DFT results

Q: What does PBE give for GdIr2 (space group Fd-3m)?
A: The spin moment of Gd is 6.98 μB.